{"formula": "rhombohedral Ga6PtRhBa2", "sg": "R-3m", "xc": "r²SCAN", "N_5d(E_F) of Ba in states/(eV·Ba atom)": 0.26, "N_4d(E_F) of Rh in states/(eV·Rh atom)": 0.53, "N_5d(E_F) of Pt in states/(eV·Pt atom)": 0.18, "N_4s(E_F) of Ga in states/(eV·Ga atom)": 0.029, "N_4p(E_F) of Ga in states/(eV·Ga atom)": 0.34}
{"formula": "tetragonal BiGa2Mg4", "sg": "I-4m2", "xc": "r²SCAN", "volume per atom [Å3/atom]": 23.0}
{"formula": "Mg3RhAg2", "sg": "P4/mmm", "xc": "r²SCAN", "wavelength of the reflectance dip [nm]": 460, "reflectance at the local minimum of the reflection spectrum [%]": 58}
{"formula": "orthorhombic Nb2LaO6Cl", "sg": "Pnma", "xc": "r²SCAN", "elastic tensor component C44 [GPa]": 48.6, "elastic tensor component C55 [GPa]": 102, "elastic tensor component C66 [GPa]": 68.4}
{"formula": "triclinic Cr2Mn3Li5O10", "sg": "P-1", "xc": "r2SCAN+U", "convex hull distance ΔE_hull [meV/atom]": 42, "crystal density [g cm⁻³]": 4.31}
{"formula": "BiSc4TeSe2", "sg": "P2/m", "xc": "r²SCAN", "bismuth 6s occupation number per atom": 1.7, "centre of gravity of the occupied Bi 6s states with respect to the Fermi energy [eV]": -11.44, "bismuth 6p occupation number per atom": 4.0, "centre of gravity of the occupied Bi 6p states with respect to the Fermi energy [eV]": -2.79, "scandium 3d occupation number per atom": 1.9, "centre of gravity of the occupied Sc 3d states with respect to the Fermi energy [eV]": -2.81}
{"formula": "ThSi2-type YSi2", "xc": "r²SCAN", "interband contribution to ε_2 at 3 eV": 12, "interband contribution to ε_2 at 5 eV": 9.4}
{"formula": "tetragonal GaNbZr", "sg": "I4/mmm", "xc": "r²SCAN", "elastic tensor component C11 [GPa]": 173, "elastic tensor component C12 [GPa]": 161, "elastic tensor component C13 [GPa]": 77.8, "elastic tensor component C33 [GPa]": 272, "elastic tensor component C44 [GPa]": 78.1, "elastic tensor component C66 [GPa]": 113}
{"formula": "BaGa2Ge2", "sg": "Cmcm", "xc": "r²SCAN", "reflectivity at 450 nm [%]": 58, "reflectivity at 550 nm [%]": 54, "reflectivity at 633 nm [%]": 56, "reflectivity at 650 nm [%]": 56}
{"formula": "rhombohedral Hf8C5", "sg": "R-3m", "xc": "r²SCAN", "average net Bader charge per Hf atom [e]": 1.43, "average net Bader charge per C atom [e]": -2.28}
{"formula": "monoclinic GdCaLiS3", "sg": "C2/m", "xc": "r²SCAN", "nearest-neighbour Li–S distance [Å]": 2.43, "nearest-neighbour Gd–S distance [Å]": 2.71, "nearest-neighbour Ca–S distance [Å]": 2.89}
{"formula": "triclinic Ta2NiF12", "sg": "P-1", "xc": "r2SCAN+U+rVV10", "elastic tensor component C45 [GPa]": 0.0, "elastic tensor component C46 [GPa]": -1.7, "elastic tensor component C56 [GPa]": -5.4}